Simulation summary

MgTe [F-43m], (110) surface, 11.5 Å film by SevenNet-l3i5+D3(BJ) (machine-learned potential) => surface energy γ 0.5 J/m2